DFT results

The recoil ejection of AlF from the surface of aluminum (110) (clean starting surface, added fluorine coverage 6.7 nm⁻²) (one run with AlF recoiling as a unit at an initial 8.25 eV along the outward normal, bound to the surface by 4 Al–F bonds, its Al starting 1.64 Å below the uppermost atom, 0.90 nm² supercell at 0 K) was studied in r2SCAN molecular dynamics, where its E_kin,⊥(AlF) at t = 9.04 fs equals 6.78 eV, its E_kin,⊥(AlF) at t = 21.25 fs equals 3.25 eV, its E_kin,⊥(AlF) at t = 37.35 fs equals 1.18 eV, its E_kin,⊥(AlF) at t = 63.5 fs equals 0.80 eV and its E_kin,⊥(AlF) at t = 92.76 fs equals 0.66 eV.